{"compound": "bare Si(100), with buckled dimers (p(2×2)) versus methylated amorphous SiO2 (a model of SiOCH), with 2.8 Si-CH3 and 1.4 OH per nm²", "system": "initial uptake of Si2H6 with no inhibitor, gas-phase precursor at a pressure of 10 Pa", "method": "transition-state theory on r²SCAN+rVV10 (no better than guessing on published processes)", "remark": "this method missed its lab check on sticking probabilities; first steps on ideal surfaces, not a film's selectivity; one patch of a glass that a learned potential made; the limits are for a further step that takes 1 s or no time; the slab may have a lower form; this approach missed its lab check on selectivity", "lower limit of log₁₀[r_uptake(bare Si)/r_uptake(SiOCH)] at 500 °C": 8.8, "lower limit of log₁₀[r_uptake(bare Si)/r_uptake(SiOCH)] at 600 °C": 7.1, "upper bound on log10 of the ratio of the uptake rate on bare Si to that on SiOCH at 500 °C": 10.1, "upper bound on log10 of the ratio of the uptake rate on bare Si to that on SiOCH at 600 °C": 8.9}